Formula & Case & Theory & Remark & Result \\
\hline
amorphous HfO2 with 6.7 OH per nm² & reaction O-H* + Hf(OtBu)4 → O-Hf(OtBu)3* + tBuOH (Hf(OtBu)4 = tetrakis(tert-butoxo)hafnium) at a full inhibitor layer of (dimethylamino)trimethylsilane (bound by SiMe3(NMe2) + H* → SiC3H9* + C2H7N; 2.5 per nm²), less one molecule per cell,, 1.19 nm² cell & r2SCAN+rVV10 & one patch of a glass that a learned potential made & transition-state H-O distance of the reacting pairs, shorter of the two 1.21 Å; longer active H-O distance in the transition state 1.22 Å; transition-state Hf-O distance of the reacting pairs, shorter of the two 2.18 Å; longer active Hf-O distance in the transition state 2.22 Å \\
bare (111) face of copper & reaction [C2H4S]H* + RuO4 → [C2H4S]ORuO2(OH)* at a full inhibitor layer of ethanethiol (bound by EtSH → C2H5S* + ½ H2; 6.1 per nm²), supercell area of 1.48 nm² & r2SCAN+rVV10 & - & reacting H–O bond distance at the saddle point 1.07 Å; reacting C–O bond distance at the saddle point 2.88 Å; reacting C–H bond distance at the saddle point 1.55 Å \\
a-SiO2 (4.1 OH/nm²) & reaction O-H* + AlMe2(OiPr) → O-AlMe2* + iPrOH (AlMe2(OiPr) = isopropoxodimethylaluminium) at a full inhibitor layer of acetic acid (bound by AcOH + OH* → C2H3O2* + H2O; 3.4 per nm²), less one molecule per cell,, supercell area of 1.45 nm² & r2SCAN+rVV10 & one patch of a glass that a learned potential made; the slab has a lower form & transition-state H-O distance of the reacting pairs, shorter of the two 1.08 Å; longer active H-O distance in the transition state 1.42 Å; transition-state Al-O distance of the reacting pairs, shorter of the two 1.80 Å; longer active Al-O distance in the transition state 1.96 Å \\
a-Si3N4 slab terminated by NH2 (4.3 nm⁻²) and NH (4.3 nm⁻²) & reaction N-H* + Hf(OtBu)4 → N-Hf(OtBu)3* + tBuOH (Hf(OtBu)4 = tetrakis(tert-butoxo)hafnium) at a full inhibitor layer of acetylacetone (enol) (bound by Hacac + NH2* → C5H7O2* + NH3; 3.4 per nm²), less one molecule per cell,, supercell area of 1.16 nm² & r2SCAN+rVV10 & one patch of a glass that a learned potential made; the slab has a lower form & reacting H–O bond distance at the saddle point 1.06 Å; reacting Hf–N bond distance at the saddle point 2.92 Å; reacting N–H bond distance at the saddle point 1.59 Å; reacting Hf–O bond distance at the saddle point 2.17 Å \\
native copper oxide modeled as Cu2O(100) with 5.6 bridging OH nm⁻² & reaction Ru(EtCp)2 → C14H17Ru* + H* (by C-H scission, and then H2O leaves to the gas; Ru(EtCp)2 = bis(ethylcyclopentadienyl)ruthenium) at a full inhibitor layer of (dimethylamino)trimethylsilane (bound by SiMe3(NMe2) + H* → SiC3H9* + C2H7N; 2.8 per nm²), supercell area of 1.43 nm² & r2SCAN+rVV10 & a surface atom is drawn up, over an unknown barrier; an unconfirmed saddle & reacting H–O bond distance at the saddle point 1.46 Å; reacting C–Cu bond distance at the saddle point 1.96 Å; reacting C–H bond distance at the saddle point 1.30 Å; reacting O–Cu bond distance at the saddle point 2.52 Å \\